DFT results

Calculations on one Ar atom in amorphous phase of SiO2 (single-cell bottleneck in a ring containing 7 silicon and 7 oxygen atoms, center-to-nearest-atom distance 2.08 Å in the pristine glass, closest approach 2.70 Å between Ar and O, evaluated at the transition state) with r2SCAN+rVV10 (remark: a learned potential made the glass) yield a harmonic vibrational frequency of the guest's highest mode with the glass atoms frozen of 240 cm-1 and a 2nd largest harmonic wavenumber of the guest species with the host immobilized of 170 cm-1.
Calculations on Y on Zn's site in ZnInGaO4 (R3m) (ordered model, charge +1, no free-carrier scattering, 1e20 defects/cm³) with r2SCAN + T-matrix and Boltzmann transport (remark: this method missed its lab check on dopants that give free carriers; the defect's scattering is probably a little low; the real, disordered material conducts heat much less well) yield an average defect scattering rate of 0.5 THz phonons from the force-constant difference alone of 0.042 ns⁻¹, an average defect scattering rate of 1 THz phonons from the force-constant difference alone of 0.56 ns⁻¹, an average defect scattering rate of 1.5 THz phonons from the force-constant difference alone of 4.3 ns⁻¹, an average defect scattering rate of 2 THz phonons from the force-constant difference alone of 12 ns⁻¹, an average defect scattering rate of 3 THz phonons from the force-constant difference alone of 56 ns⁻¹ and an average defect scattering rate of 4 THz phonons from the force-constant difference alone of 18 ns⁻¹.